DFT results

crystal, symmetry, experimental value, theory, result
strontium metatantalate, "P-3, #147", -, DFT-PBE, calculated density 6.80 g/cc; energy above the convex hull of competing phases 13 meV/atom; cohesive energy of the solid 7.08 eV per atom
Fe₃NiAs₄, "Pmc2₁, #26", -, DFT-r2SCAN, calculated density 7.74 g/cc; energy above the convex hull of competing phases 46 meV/atom; cohesive energy of the solid 3.89 eV per atom; total DOS at the Fermi energy 0.30 per eV per atom
LiZr₂Tl, "P4/mmm, #123", -, DFT-r2SCAN, calculated density 7.88 g/cc; energy above the convex hull of competing phases 137 meV/atom; cohesive energy of the solid 3.81 eV per atom; total DOS at the Fermi energy 0.83 per eV per atom
Zr₂CuAl₃, "P6₃/mmc, #194", -, DFT-r2SCAN, calculated density 5.36 g/cc; energy above the convex hull of competing phases -33 meV/atom; cohesive energy of the solid 4.91 eV per atom; total DOS at the Fermi energy 0.48 per eV per atom
Li₂Ni₃SnO₈, "C2/m, #12", -, r2SCAN+U, calculated density 5.10 g/cc; energy above the convex hull of competing phases 40 meV/atom
vacancy-ordered double perovskite cesium hexabromozirconate, -, -, rev-vdW-DF2, calculated density 4.40 g/cc; energy above the convex hull of competing phases -92 meV/atom
LiTl₉Mn₃F₂₄, "R3m, #160", -, r2SCAN+U, calculated density 6.58 g/cc; energy above the convex hull of competing phases 60 meV/atom
dipotassium hexachlororhenate, "P4/mmm, #123", K2ReCl6 (Fm-3m): density 3.34 g/cm³, r2SCAN+rVV10, calculated density 3.46 g/cc; energy above the convex hull of competing phases 206 meV/atom; cohesive energy of the solid 3.40 eV per atom; total DOS at the Fermi energy 0.35 per eV per atom
GdFeF6, Fm-3m, -, DFT-PBE, calculated density 3.70 g/cc; energy above the convex hull of competing phases 24 meV/atom; cohesive energy of the solid 5.04 eV per atom
ordered PdI₀.₅Br₀.₅Cl, "Pc, #7", -, DFT-r2SCAN, calculated density 5.00 g/cc; energy above the convex hull of competing phases 25 meV/atom; cohesive energy of the solid 2.72 eV per atom
TaSBr, "R3m, #160", -, optB86b-vdW, calculated density 7.36 g/cc; energy above the convex hull of competing phases 30 meV/atom
BiRhTe, "P2₁3, #198", "BiRhTe (pyrite type): density 10.61 g/cm³ (298 K, X-ray density)", r2SCAN+D4, calculated density 10.43 g/cc; energy above the convex hull of competing phases -81 meV/atom